DFT results

cubic perovskite potassium trifluoromagnesate, neutral vacancy on the K sublattice (VK), simulation box of 40 atoms by B3LYP => calculated energy gap between occupied and unoccupied states 0.000 eV, total magnetic moment per cell 1 μB, highest spin magnetic moment among all atomic sites 0.042 μB
ordered Ge0.625Si0.375 in P1, neutral vacancy on the Ge sublattice (VGe) (site 4 of 5), simulation box of 32 atoms by GGA-PBEsol => calculated energy gap between occupied and unoccupied states 0.000 eV
ordered W0.5Mo0.5S2 in P-6m2, vanadium substituting for W, 1-in-4 replacement by GGA-PBE => calculated energy gap between occupied and unoccupied states 0.000 eV
Ge in P43212, Al substituting for Ge (site 2 of 2), 1 in 24 by GGA-PBE => calculated energy gap between occupied and unoccupied states 0.000 eV
Cs2Al2As2O7 in C2, N substituting for O (NO) (site 2 of 3), 1-in-14 replacement by PBE0@PBE => calculated energy gap between occupied and unoccupied states 3.303 eV, total magnetic moment per cell 1 μB, highest spin magnetic moment among all atomic sites 0.279 μB
Au2P3 in C2/m, As substituting for P (AsP) (3-fold site), 1-in-18 replacement by HSE => calculated energy gap between occupied and unoccupied states 0.103 eV
niobium iron antimonide (NbFeSb) in F-43m, neutral vacancy on the Sb sublattice (VSb), simulation box of 24 atoms by PW91 => calculated energy gap between occupied and unoccupied states 0.000 eV
In3GaSe3S in P3m1, Ge substituting for Ga (GeGa), 1-in-4 replacement by rVV10 => calculated energy gap between occupied and unoccupied states 0.000 eV
YScN2 in C2/m by PW91 => calculated energy gap between occupied and unoccupied states 0.097 eV
ordered Sc0.6In0.4N in C2/m, neutral N self-interstitial (N(i)), simulation box of 30 atoms by HSE => calculated energy gap between occupied and unoccupied states 1.208 eV, total magnetic moment per cell 1 μB, highest spin magnetic moment among all atomic sites 0.276 μB
In4Al2As3Sb3 in P3m1, neutral In vacancy (site 3 of 4), 36-atom cell by HSEsol => calculated energy gap between occupied and unoccupied states 0.000 eV
TaNb5N6 in Pmm2, neutral vacancy on the N sublattice (VN) (site 1 of 4), simulation box of 24 atoms by GGA-PBE => calculated energy gap between occupied and unoccupied states 0.000 eV